DFT results

a substitutional nitrogen impurity (N_O) in low-density (5.24 g cm⁻³) amorphous InGaZnO4 (charge +1, as N bonded to an O, with O bonded to Zn at 2.00 Å, In at 2.14 Å, In at 2.45 Å, and N bonded to Zn at 1.96 Å, In at 2.15 Å, In at 2.16 Å) was studied in r²SCAN (remark: a learned potential made the glass), where its O-N bond length equals 1.532 Å, its highest harmonic wavenumber of the defect's atoms, with the host held equals 753 cm-1, its Bader charge of that O equals -0.93 e and its Bader charge of that N equals -0.81 e. Within ωB97M-V/SMD//B3LYP-D4, the first transition state in the aqueous cleavage of the Si-N bond of Si(NH2)-NH at a corner of the cage Si4(NH)6, whose other corners bear H (a cluster model of silicon nitride) by OH⁻ (3 further explicit waters, etchant at 1 mol/L, associative path; at this point: Si-O forms) is found to have a Si-N Wiberg bond order (bond to the leaving group) of 0.66, an intrinsic atomic orbital charge on the central Si of 1.68 e, an intrinsic atomic orbital charge on the leaving N of -1.15 e and a Si-O Wiberg bond order (forming bond) of 0.17. Within RPBE//rev-vdW-DF2, an EtCp overlayer on the (111) face of nickel (1.32 nm² surface supercell) (remark: not checked against measurements; a forced packing, past saturation) is found to have a mean formation energy per adsorbate (3.8 per nm², against CH4(g) and H2(g)) of 8.91 eV. Within a collision-limit estimate on r2SCAN-D4//PBE0-D3(BJ), the gas-phase reaction SnH3(OtBu) → SnH2(OtBu) + H (remark: not checked against measurements) is found to have a log10 of an upper bound on the high-pressure rate constant in s⁻¹ (200 °C) of -15.6, a log10 of an upper bound on the high-pressure rate constant in s⁻¹ (300 °C) of -10.0 and a log10 of an upper bound on the high-pressure rate constant in s⁻¹ (400 °C) of -6.0. Within PBEsol ΔSCF on r2SCAN+rVV10 geometries, a surface Cu atom (bonded to 9 Cu, and to Hf of the adsorbate; 0.3 Å below the adsorbate-free surface's top heavy atom) beside intact adsorbed HfI4 on bare Cu(111) slab (θ = 1.14 nm⁻²) (remark: its lab check passed, but had no case like this) is found to have a core-level Cu 2p3/2 binding energy (from the Fermi level, calibrated to one measured line) of 933.36 eV and a core-level Cu 2p3/2 binding-energy shift (relative to the substrate's own line) of 0.55 eV. the aqueous cleavage of the Ge-N bond of Ge(OH)3-NHGeH3 (a cluster model of germanium oxynitride) by HF with H3O⁺ (3 extra explicit H2O, [preassociated etchant] = 1 M, associative mechanism) was studied in ωB97M-V/C-PCM//B3LYP-D4 (remark: this method missed its lab check; the change with temperature is unreliable), where its log10 of the Eyring rate per bond in s⁻¹ (80 °C, 1 mol/L of preassociated etchant) equals 3.7. Within GGA-PBEsol, Nb2CS2 [R-3m] (r2SCAN structure) (remark: without dispersion, so weakly bound layers or chains may lie too far apart) is found to have a ballistic conductance per area (across the (0001) plane) of 0.136 ×10¹⁵ S/m², a ballistic conductance per area (across the (10-10) plane) of 0.463 ×10¹⁵ S/m², a ballistic conductance per area (across the (11-20) plane) of 0.470 ×10¹⁵ S/m² and a ballistic conductance per area (across the (10-11) plane) of 0.462 ×10¹⁵ S/m². Within r2SCAN-D4//ωB97X-D3(BJ), the gas-phase dissociative electron attachment e⁻ + Si(SiMe3)F2 → Si(SiMe3)F + F⁻ (remark: not checked against measurements) is found to have a thermochemical threshold energy at 0 K of 2.57 eV. Within ωB97X-D3(BJ), gaseous MoH(CO)4 (name: tetracarbonylhydridomolybdenum) is found to have a Hirshfeld charge on the Mo atom of 0.33 e, a Hirshfeld charge on the H atom of -0.06 e, a least positive Hirshfeld charge on one carbonyl ligand of -0.08 e, a most positive Hirshfeld charge on one carbonyl ligand of -0.06 e, a Hirshfeld spin population on the Mo atom of 0.66 and a Hirshfeld spin population on the H atom of 0.00. Al-for-Sn substitution in a freestanding 1T-phase SnS2 monolayer was studied in rev-vdW-DF2 (remark: a carrier spreads over the cell; its spin or shape changed in this method; not checked against measurements), where its formation energy when neutral (from fcc Al and α-Sn) equals -0.36 eV. Within r2SCAN+rVV10, the etch step (*Si)(*SiH)2Si(OH) + H2O(g) + NH3(g) → (*Si)(*SiH)Si(OH)2 + *SiH2 + NH3(g) (H2O breaking the Si-Si chain bond, with NH3 as the proton's relay) on Si(110), with one H on each top Si atom (1.25 nm² cell) (remark: its k-points omit Γ, so the gap may be too wide) is found to have a lowest unoccupied level of the slab (after the step, with any gaseous product gone, relative to vacuum) of -3.02 eV. Within HSE06 (relaxed in HSE06) + transition-state theory with r2SCAN prefactors, V_O defect in amorphous In-Ga-Zn oxide, In/Ga/Zn = 3/2/1 (174-atom cell, configuration 1) (remark: a learned potential made the glass; not checked against measurements) is found to have an activation energy of the defect's diffusivity (charge +2, 100 to 400 °C) of 1.50 eV and a log10 of the diffusivity's Arrhenius prefactor in cm²/s (charge +2, 100 to 400 °C) of -0.2. Within r2SCAN + Boltzmann transport with a constant mean free path, Nb5Si3B [P6_3/mcm] (cell and coordinates from the r²SCAN meta-GGA) (remark: this method missed its lab check; the mean Hall coefficient's sign depends on the scattering that is assumed; the bands' parts of the mean Hall coefficient nearly cancel, so unequal scattering could change even its sign) is found to have an ordinary weak-field Hall coefficient at 295 K (negative if electron-like) (field along a) of -1.25 ×10⁻¹⁰ m³/C, an ordinary weak-field Hall coefficient at 295 K (negative if electron-like) (field along c) of 4.69 ×10⁻¹⁰ m³/C and an ordinary weak-field Hall coefficient at 295 K (negative if electron-like) (averaged over directions) of 0.726 ×10⁻¹⁰ m³/C. Within ωB97M-V//ωB97X-D3(BJ), the gas-phase dissociation InMe2(NH3)⁻ (in loosely held pieces) → InMe2⁻ + NH3 (remark: not checked against measurements) is found to have a dissociation energy at 0 K of 0.18 eV. Within ωB97M-V/C-PCM//B3LYP-D4, the breaking of the Si-O bond in a cluster model of SiO2, Si(OSiH3)2(OH)-OSiH3, on reaction with NH3 in the aqueous phase (with 3 extra explicit water molecules and 1 M etchant, via an associative route) (remark: this method missed its lab check) is found to have a Gibbs energy of the third intermediate relative to the separated reactants (adduct, 25 °C) of 97.5 kJ/mol, a Gibbs energy of the fourth intermediate relative to the separated reactants (adduct, 25 °C) of 97.7 kJ/mol, a Gibbs energy of the fourth transition state relative to the separated reactants (Si-O breaks, 25 °C) of 97.4 kJ/mol and a Gibbs energy of the product complex relative to the separated reactants (25 °C) of 58.1 kJ/mol. Within r2SCAN+rVV10, one H2 molecule in Nb2O5 with an amorphous structure (at the bottleneck of one simulation cell, within a ring of 5 Nb and 5 O, centered 1.75 Å from the nearest atom of the unperturbed glass, shortest contact H···O 2.12 Å) (remark: a learned potential made the glass) is found to have a length of the hop over the barrier of 3.4 Å, a largest net move of an atom of the glass in the hop over the barrier of 0.3 Å, a barrier of that single hop from its shallower side (at coarser settings) of 0.66 eV and a barrier of that single hop from its deeper side (at coarser settings) of 0.71 eV.